With r2SCAN, we obtain for Cu-site In at the symmetric tilt grain boundary with (112) boundary plane and [1-10] tilt axis in θ-CuAl2 (most stable site, one solute atom per 0.83 nm²) a shortest In-Cu distance from the solute of 2.56 Å, a shortest In-Al distance from the solute of 2.63 Å, a Bader charge of the In solute of -0.68 e and a Voronoi volume of the In solute of 16.7 Å³.